Simulation summary

According to DFT (r2SCAN), GaAl3N4 in Pmn2_1 has a low-frequency dielectric constant of 8.6. At the r2SCAN and HSE06 level, Mg2In3TiS8 in R-3m shows a low-frequency dielectric constant of 11.9. At the r2SCAN+rVV10 and HSE06 level, C4H12Cl2FeO4 in P2_1/c shows a low-frequency dielectric constant of 4.0. According to r2SCAN+U and HSE06, Sr3ScCrO6 in R-3c has a low-frequency dielectric constant of 13.2. According to DFT (r2SCAN), half-Heusler YNiBi has a low-frequency dielectric constant of 22.5. According to DFT (r2SCAN), BaAgAuS2 in Cmme has a low-frequency dielectric constant of 22.1. According to DFT (r2SCAN), Ga2TaSbO8 in Cmmm has a low-frequency dielectric constant of 23.5. According to r2SCAN and r2SCAN+rVV10, Al2SbP in I-42d has a low-frequency dielectric constant of 10.9. At the DFT (r2SCAN) level, SrCrO4 in P21/c shows a low-frequency dielectric constant of 9.0. At the DFT (r2SCAN) level, LaAlO3 in Cmcm shows a low-frequency dielectric constant of 13.6. When LaAlO3 (rhombohedral perovskite, R-3c) is measured, the static permittivity is 23 (298 K). At the PBEsol+U level, SrCuO2 in Cmcm shows a low-frequency dielectric constant of 13.7. At the DFT (r2SCAN) level, CaMoO4 in C2/m (remark: has imaginary modes) shows a low-frequency dielectric constant of 6.8. When CaMoO4 (scheelite, I41/a) is measured, the static permittivity is 9.5 (ceramic, microwave, 2% Mo excess, sintered at 1000 C). According to r2SCAN and HSE06, AgInCr4Se8 in F-43m has a low-frequency dielectric constant of 11.6. According to r2SCAN+U and HSE06, AgMnAs2O7 in C2 has a low-frequency dielectric constant of 10.9. According to DFT (r2SCAN), Sr2(PO4)I in P2_1/c has a low-frequency dielectric constant of 8.0. At the DFT (r2SCAN) level, Sr2Te3O8 in C2/c shows a low-frequency dielectric constant of 7.9. At the r2SCAN+U and HSE06 level, ScV2O6 in Cm shows a low-frequency dielectric constant of 78.2. At the DFT (r2SCAN) level, 8H-SiC in P63mc shows a low-frequency dielectric constant of 9.9. In the lab, SiC (phase not stated) shows a static permittivity of 9.6 (table mostly at 300 K). At the DFT (r2SCAN) level, tetragonal YOF shows a low-frequency dielectric constant of 13.6. At the DFT (r2SCAN) level, BaPd2S4 in P2_1/m shows a low-frequency dielectric constant of 14.4. According to DFT (r2SCAN), SrBiO3 in R3 has a low-frequency dielectric constant of 22.1. At the DFT (r2SCAN) level, Ba2Sn3O8 in C2/m shows a low-frequency dielectric constant of 9.9. At the DFT (r2SCAN) level, Pr3Si2O8Cl in C2/c shows a low-frequency dielectric constant of 12.1. According to DFT (r2SCAN), Ta2Ru3Sn2 in R3m has a low-frequency dielectric constant of 49.2.